DFT results

[DD-r2SCANH] tellurium dioxide (TeO₂) (#5), P = 6 GPa: calculated electronic band gap = 4.15 eV [measured: TeO2 (amorphous) at ambient pressure: optical gap 3.79 eV (bulk glass)]